Calculated properties

With r²SCAN+rVV10, we obtain for Hf₃NaPd₅ (space group P4/nmm, No. 129) a theoretical density of 10.97 g/cc, a decomposition energy (negative if stable) of 42 meV/atom, a cohesive energy of 5.49 eV/atom and an electronic density of states at the Fermi level N(E_F) of 0.37 per eV per atom. In experiments on SrAl2 (orthorhombic, Imma), the density is 3.12 g/cm³. Calculations on MgCu2-type SrAl2 (space group Fd-3m) with DFT-PBE yield a theoretical density of 3.31 g/cc, a cohesive energy of 3.08 eV/atom and an electronic density of states at the Fermi level N(E_F) of 0.49 per eV per atom. With r²SCAN+D3, we obtain for SrLaBrF4 (space group R3m) a theoretical density of 5.14 g/cc and a decomposition energy (negative if stable) of 48 meV/atom. With DFT-r2SCAN, we obtain for KNa2PO4 (space group I-42m) a theoretical density of 2.72 g/cc, a decomposition energy (negative if stable) of -2 meV/atom and a cohesive energy of 4.60 eV/atom.